DFT results

Task: estimate the transition-state theory on r²SCAN+rVV10 result for the reaction Si-O + H2O → Si-OH + H-O of one molecule with one Si-O bond in amorphous CaMgSi2O6 (at one 1.59 Å bond picked as typical, with the attacked Si bonded to 4 O, and the leaving O to 1 Si and 2 Ca at angles of 129° and 130° to the bond) (remark: not checked against measurements; a learned potential made the glass; other bonds change too; may be several orders of magnitude too high; the search is unsure in glasses with a metal; the highest of 2 saddles; the attacked bond doesn't fully break; a higher saddle may lie on the way; no tunnelling or back reaction).
Answer: log10(r/s⁻¹) for the per-bond rate r at 25 °C and an equilibrium gas pressure of 1 bar -15.6

Task: estimate the transition-state theory on r²SCAN+rVV10 result for the reaction Si-N + NH3 → Si-NH2 + H-N of one molecule with one Si-N bond in amorphous Si4O5N2 (at one 1.81 Å bond picked for a low transition state, with the attacked Si bonded to 2 O and 2 N, and the leaving N to 3 Si at angles of 86° and 150° to the bond) (remark: not checked against measurements; a learned potential made the glass; other bonds change too; may be several orders of magnitude too high; no tunnelling or back reaction).
Answer: log10(r/s⁻¹) for the per-bond rate r at 25 °C and an equilibrium gas pressure of 1 bar -5.4